{"formula": "LuTeF", "sg": "Cmcm", "xc": "PET-MAD-S 1.6+D3(BJ) (machine-learned potential)", "bulk elastic modulus [GPa]": 58}